DFT results

| formula | space group | functional | remark | B/G ratio | speed of sound (longitudinal) [km s⁻¹] | S-wave velocity V_S [km s⁻¹] | mean sound speed [km s⁻¹] | Θ_D [K] | theoretical minimum κ_L [W/mK] |
|---|---|---|---|---|---|---|---|---|---|
| Zn2FeCr3O8 | R-3m | r2SCAN+U | - | 2.52 | 7.46 | 3.80 | 4.26 | 580 | 1.8 |
| Nb₆RhPt | Pm-3 | DFT-r2SCAN | metallic, and in good metals electrons carry most of the heat | 2.37 | 5.69 | 2.96 | 3.31 | 382 | 0.97 |
| Cs2PtF6 | P-3m1 | DFT-r2SCAN | - | 2.11 | 2.67 | 1.44 | 1.61 | 180 | 0.44 |
| LaIr2P2 | P4/nmm | DFT-r2SCAN | metallic, and in good metals electrons carry most of the heat | 2.04 | 5.18 | 2.82 | 3.15 | 365 | 0.91 |
| K2IrBr6 | Fm-3m | r2SCAN+rVV10 | metallic, and in good metals electrons carry most of the heat | 3.08 | 2.52 | 1.20 | 1.35 | 131 | 0.29 |
| Sc₈SiSe₄S₃ | R-3m | DFT-r2SCAN | metallic, and in good metals electrons carry most of the heat | 1.61 | 6.24 | 3.64 | 4.03 | 447 | 1.0 |
| CuAg₄Ga₂ | Cmmm | DFT-r2SCAN | metallic, and in good metals electrons carry most of the heat | 3.20 | 3.89 | 1.83 | 2.06 | 239 | 0.64 |
| Sc₃Mg₃PtSi₂ | P-62m | DFT-r2SCAN | metallic, and in good metals electrons carry most of the heat | 1.53 | 6.11 | 3.61 | 4.00 | 447 | 1.0 |
| SrMg2Pd3 | P6/mmm | DFT-r2SCAN | metallic, and in good metals electrons carry most of the heat | 2.09 | 4.45 | 2.40 | 2.68 | 294 | 0.70 |
| LaB₂O₄Cl | P-1 | DFT-r2SCAN | - | 2.14 | 5.66 | 3.04 | 3.39 | 423 | 1.1 |
| Ir₂CuGe | Fm-3m | DFT-r2SCAN | metallic, and in good metals electrons carry most of the heat | 3.17 | 4.80 | 2.26 | 2.55 | 320 | 0.92 |
| YPdAu | I4mm | DFT-r2SCAN | metallic, and in good metals electrons carry most of the heat | 3.01 | 3.79 | 1.82 | 2.04 | 224 | 0.56 |